Computed values

F solute at the Σ3 (112)[1-10] STGB in fcc Ir, solute concentration at the boundary of 1 atom/0.72 nm² by DFT (PBEsol) (remark: only its sign in r2SCAN was checked against measurements) => Rice-Wang change in the work of separation per solute atom (negative if embrittling) (solute left where the cleavage finds it) -1.84 eV
SiO2 on Si(001) (model 3), Si atom (bonded to 4 O at 1.62 to 1.63 Å; 4.1 Å into the amorphous SiO2 from the interface) in a stack by HSE06 hybrid DFT (remark: one small model of the interface) => intrinsic-atomic-orbital (IAO) charge of Si (ground state) 1.86 e
Cu (#225), Cl trapped at a vacancy, equilibrium vacancies, 1 bar HCl + 1 bar H2, compound formation excluded by r²SCAN+rVV10 on rescaled r²SCAN geometries (remark: not checked against measurements) => log10 of the solubility in Cl atoms per host atom (100 °C) -38.2, log10 of the solubility in Cl atoms per host atom (400 °C) -22.9, log10 of the solubility in Cl atoms per host atom (800 °C) -15.6
a-TiO2 with a surface OH coverage of 4.1 per nm², reaction Ru(tmm)(CO)3 → Ru(tmm)(CO)2* + CO (Ru(tmm)(CO)3 = tricarbonyl(trimethylenemethane)ruthenium) at a full inhibitor layer of pyridine (bound by pyridine + H* → C5H6N*; 1.4 per nm²), surface cell area 1.46 nm² by r²SCAN+rVV10 (remark: not checked against measurements; one patch of a glass that a learned potential made; the reference layer relaxed to a lower form; the separated products may be too high) => reaction energy (from the separated reactants to the separated products) 0.61 eV
gas-phase ion-pair formation e⁻ + CuMe → Cu⁺ + CH3⁻ + e⁻ by r²SCAN-D4//ωB97X-D3(BJ) (remark: not checked against measurements) => thermochemical threshold energy at 0 K 10.83 eV
amorphous phase of In-Ga-Zn-O with 1:3:2 cation stoichiometry, Ga atom (bonded to 3 O and 1 H; to 4 O without the defect; 1.73 Å from the defect) at an O vacancy holding one H (charge +1; as H on metal; the missing O was bonded to 3 Ga; nearest metals Ga at 1.7 Å, Ga at 2.0 Å, Ga at 2.2 Å, Ga at 3.5 Å and Ga at 3.5 Å) by HSE06 on r²SCAN geometries (remark: such values missed their lab check; a learned potential made the glass) => quadrupole coupling C_Q of ⁷¹Ga 38.5 MHz
α-cristobalite SiO2(101) with 2.4 OSiMe3 and 2.4 OH per nm², Al atom (bonded to 3 Cl, and to O of the surface) of intact adsorbed AlCl3, coverage 0.61 per nm² by r²SCAN ΔSCF on r²SCAN+rVV10 geometries (remark: its lab check passed, but had no case like this; one of several forms of this termination; its calibration, in a metal, may not carry over) => core-level Al 2p3/2 binding energy (from the vacuum level of the adsorbate-free surface, calibrated to one measured line) 80.33 eV
gas-phase reaction Al2(CH3CH2CH2CH2)2(CH3)4 → 2 Al(CH3CH2CH2CH2)(CH3)2 by ωB97M(2)//PBE0-D3(BJ) (remark: not checked against measurements) => dissociation enthalpy at 298 K 79.2 kJ/mol
near-interfacial V_O in an amorphous Al2O3/InGaZn4O7 bilayer, both layers amorphous, at a depth of 3.8 Å in amorphous InGaZn4O7 from interface 2, with 1 Ga, 1 In and 1 Zn nearest neighbors by HISS (remark: one site in one model; a metastable level in HSE06; the same calculation in HSE06 missed its lab check) => transition level above valence band of amorphous InGaZn4O7 (+1/0) 1.81 eV
bare Mo(110) versus amorphous Si3N4 with 4.3 NH2 and 4.3 NH per nm², initial uptake of MoCl5 after the inhibitor pyridine (100 Pa; a layer with a one-molecule gap in each cell wherever it stays), at 10 Pa precursor by transition-state theory on optB88-vdW//r²SCAN+rVV10 (no better than guessing on published processes) (remark: r2SCAN+rVV10 missed its lab check on sticking probabilities; first steps on ideal surfaces, not a film's selectivity; one patch of a glass that a learned potential made; the slab has a lower form; this approach missed its lab check on selectivity; uptake on Mo(110) may be too high; uptake on Si3N4 may be too high) => log10 of the uptake rate on Mo(110) over that on Si3N4 (250 °C) 0.0, log10 of the uptake rate on Mo(110) over that on Si3N4 (400 °C) 0.0
CoSn-type RhPb, after r2SCAN structural relaxation by r2SCAN meta-GGA => mean Fermi velocity 8.40 ×10⁵ m/s
HfSiO4 (#141), hydrogen at an interstitial site (H_i) by DD-RSH-CAM (remark: a lower state may be missing; this method missed its lab check) => highest stable charge 1 e, lowest stable charge -1 e
Li+Nb co-substituted GaN in the zinc blende structure (cation site fractions: Li 12.5%, Nb 12.5%), zero stress, one Ga36Li6Nb6N48 special quasirandom structure (SQS) by r²SCAN+rVV10 (remark: not checked against measurements) => energy relative to the wurtzite phase -46.5 meV per formula unit
low-density a-InGaZnO4 model with ρ = 5.53 g·cm⁻³, O atom (bonded to 1 In and 2 Ga; 2.88 Å from the defect) at interstitial H (charge +1; as a hydroxyl; nearest metals Ga at 2.3 Å, Ga at 2.3 Å, Zn at 2.5 Å, In at 2.9 Å and In at 3.0 Å) by HSE06 on r²SCAN geometries (remark: such values missed their lab check; a learned potential made the glass; includes a lasting rearrangement of the glass) => quadrupole coupling C_Q of ¹⁷O 5.34 MHz
isolated neutral Ne–Ag diatomic system, lowest-lying state found, taken as positive with the positive pole at Ag by scalar-relativistic r²SCAN => dipole moment (1.8 Å apart) -2.43 D, dipole moment (2 Å apart) -1.91 D, dipole moment (2.2 Å apart) -1.46 D, dipole moment (2.4 Å apart) -1.08 D, dipole moment (2.6 Å apart) -0.79 D, dipole moment (2.8 Å apart) -0.56 D
third intermediate in the aqueous cleavage of the Si-N bond of SiF3-NHSiH3 (a cluster model of silicon nitride) by water (helped by NH3), 3 further explicit waters, etchant at 1 mol/L, associative path; at this point: adduct by B3LYP-D4/C-PCM => Si-N distance (bond to the leaving group) 1.965 Å, Si-O distance (new bond) 1.629 Å, angle between the new bond and the bond to the leaving group 90 degrees